Q: What does DFT-HSE06 give for MnGa14SiAs16 in Cm?
A: The theoretical bandgap energy is 1.22 eV.

Q: What does r2SCAN+U give for Pb2Y2Bi4O11 in P1?
A: The mass per unit volume is 7.90 g/cm³ and the energy above the convex hull of competing phases is 61 meV/atom.

Q: What does DFT-r2SCAN give for Fe4GaTe in P-62m?
A: The mass per unit volume is 6.90 g/cm³, the energy above the convex hull of competing phases is 202 meV/atom, the atomization energy per atom is 3.91 eV atom⁻¹ and the density of states at the Fermi level is 0.61 per eV per atom.

Q: What does DFT-HSE06 give for RaBaO4 in P21/m?
A: The theoretical minimum direct energy gap is 5.21 eV.